Simulation summary

GGA-PBE predicts that Ba2LaNbO6 [C2/m, no. 12] has a minimum first-shell distance around Ba of 2.732 Å and a maximum distance from Ba to its first-shell neighbors of 2.855 Å.